DFT results

aqueous cleavage of the Si-O bond of Si-OH at a corner of the cube Si8O12, whose other corners bear H (a cluster model of SiO2) by H3PO4, 3 further explicit waters, etchant at 1 mol/L, associative path by r2SCAN-D4/SMD//B3LYP-D4 (remark: this method missed its lab check; a structure keeps a stray imaginary mode; the vibrations don't confirm a saddle) → TS2 free energy vs. free reactants (3 H transfers, 25 °C) 69.6 kJ mol⁻¹
V_As near the Al2O3/As-terminated In0.5Ga0.5As(001) interface, 6.8 Å into the In0.5Ga0.5As from interface 1, the upper As-terminated (001) face of In0.5Ga0.5As against Al2O3, at a site bonded to 2 Ga + 2 In by r²SCAN (remark: one site in one model; one charge is only metastable; the same calculation in HSE06 missed its lab check) → thermodynamic charge-state transition energy (+3/+2) from the valence band top of In0.5Ga0.5As -0.22 eV, thermodynamic charge-state transition energy (+3/+1) from the valence band top of In0.5Ga0.5As -0.48 eV, thermodynamic charge-state transition energy (+2/+1) from the valence band top of In0.5Ga0.5As -0.74 eV, thermodynamic charge-state transition energy (+1/0) from the valence band top of In0.5Ga0.5As 0.49 eV, thermodynamic charge-state transition energy (+1/-1) from the valence band top of In0.5Ga0.5As 0.47 eV, thermodynamic charge-state transition energy (0/-1) from the valence band top of In0.5Ga0.5As 0.45 eV